Calculated properties

Calculations on In3PdPt2Y3(10-10) in No. 189 (top layer a half layer of YPdIn, then In) with r²SCAN yield a mean of the two principal surface stresses (tension positive) of 0.9 N/m.
With r²SCAN, we obtain for α-HfO8W2(100) (top layer 2 O, then O and W) an occupied surface-state energy relative to the VBM of 0.83 eV, an unoccupied surface-state depth (E_c − E_ss) of 0.12 eV and a mean of the two principal surface stresses (tension positive) of 0.6 N/m.
With r2SCAN+rVV10 with HSE06 band edges, we obtain for Li_Mg in AgGaMg2Te4 in No. 121 (Δμ at the growth limit of lowest defect ΔH_f) (remark: further charges may be stable) a defect formation energy of the 0 charge state for E_F at the valence band edge of 0.81 eV and a defect formation energy of the -1 charge state for E_F at the valence band edge of 1.15 eV.
With r2SCAN with HSE06 band edges, we obtain for Sn on In's site in In3GaP4 in P-43m (in the growth that favours it most) a defect formation energy E^f for a mid-gap Fermi level of -0.05 eV.
With PBE0, we obtain for Sr on Hf's site in monoclinic HfO2 in P21/c (remark: the host may rearrange around Sr_Hf(+2); the host may rearrange around Sr_Hf(+1)) a double donor level (+/2+) above E_v of 0.76 eV.
With DD-RSH-CAM, we obtain for Se_As in As4Cd2Si in No. 62 (4c site (0.1, 0.25, 0.96)) (remark: further charges may be stable) a donor level (0/+) above E_v of 0.76 eV and a donor level (0/+) below E_c of 0.02 eV.
Calculations on Sn_Al in alpha-Al2O3 with r²SCAN yield a transition level (-/+) above E_v of 5.05 eV.
Calculations on V_Mg in triclinic B2Mg2O5 (Wyck. 2i, x/a = 0.27, y/b = 0.63, z/c = 0.9) with r2SCAN with HSE06 band edges (remark: further charges may be stable) yield an emission FWHM at 300 K for electron capture in charge state -1 of 0.88 eV.
Calculations on O_F in F6GaK2Li in No. 225 with r2SCAN with HSE06 band edges yield a donor level (0/+) above E_v of 1.70 eV, a donor level (0/+) below E_c of 7.32 eV, an acceptor level (-/0) above E_v of 4.59 eV and an acceptor level (-/0) below E_c of 4.43 eV.
With r²SCAN, we obtain for a self-trapped hole in GaAl3N4 in P-43m (remark: no self-trapped carrier was found) a self-trapping energy E_ST of 0.00 eV.
Calculations on the (0001) surface of TlPd2Se3 in P-3m1 (ending in Tl over 3 Se, from the bulk band edges) with HSE yield a CBM depth below vacuum of 4.21 eV.
Calculations on the (0001) surface of Sc3AuGa5 in P-62m (ending in 5 Ga over Sc3Au) with r²SCAN yield a workfunction of 4.63 eV.
With HSE, we obtain for Ru_i migration in zinc-blende InP (singly positive, unpaired electrons: 3) (remark: The search reached its limit of time before it had tried every likely hop, so a lower path is likelier than usual) an activation energy for 3D migration of 0.58 eV.
Calculations on In9Ni4Y11(010) in No. 65 (top layer a half layer of In, then 2 Y) with r²SCAN yield a workfunction of 3.64 eV.
Calculations on a configurationally random alloy of Ba3V1.3Nb0.7O8 in No. 166 with r²SCAN yield an alloy formation energy relative to the end members of 3.0 meV/atom, an interaction parameter Ω of 0.086 eV per shared site, a volumetric mass density of 5.23 g/cm3 and a relative excess volume V^E/V_Vegard of -0.1 %.
Calculations on Ca on Zr's site next to La on Zr's site in monoclinic ZrO2 in P21/c with r²SCAN yield a metastable triple acceptor level (3-/2-) above E_v of 0.79 eV.